DFT results

compound  symmetry  case  method  remark  result
monoclinic Au9HgSn2(100)  C2  13.1 Å film  PBE+D3(BJ)  -  density of states within about 0.2 eV of the Fermi energy 0.301 states/eV per atom
Mn2CoO3  Immm  -  PBE  -  density of states within about 0.2 eV of the Fermi energy 0.557 states/eV per atom; spin polarization near the Fermi level 9.44 %; highest spin moment of any atom 4.171 μ_B
trigonal TiSSe  P3m1  two-dimensional (2D) nanosheet, 4 layers  LDA  -  density of states within about 0.2 eV of the Fermi energy 0.251 states/eV per atom
trigonal TiMoN2(10-10)  P-3m1  9.8 Å film  BLYP  -  density of states within about 0.2 eV of the Fermi energy 0.471 states/eV per atom
CuPt-ordered In2AsSb  -  -  PBEsol  -  density of states within about 0.2 eV of the Fermi energy 0.041 states/eV per atom
orthorhombic NbW  Cmme  -  PBEsol  -  density of states within about 0.2 eV of the Fermi energy 0.644 states/eV per atom
trigonal BaCd2Sb2  P-3m1  -  PBEsol  doubtful  density of states within about 0.2 eV of the Fermi energy 0.042 states/eV per atom
AuCd  -  (11-20) slab, about 8 Å thick, with Li for the outermost Cd  PBE+D4  doubtful  density of states within about 0.2 eV of the Fermi energy 0.352 states/eV per atom
tetragonal Ti2TaWN2(110)  P4mm  6.5 Å film  PBEsol  -  density of states within about 0.2 eV of the Fermi energy 0.813 states/eV per atom
orthorhombic NbWMo2(010)  Cmm2  9.1 Å film  LDA  -  density of states within about 0.2 eV of the Fermi energy 0.818 states/eV per atom
L12 ScIr3  Pm-3m  -  PBE  -  density of states within about 0.2 eV of the Fermi energy 1.012 states/eV per atom; mean carrier speed at the Fermi energy 4.042 10⁵ m/s
rhombohedral HfZrC2(10-10)  R-3m  4.7 Å film  PBEsol  -  density of states within about 0.2 eV of the Fermi energy 0.825 states/eV per atom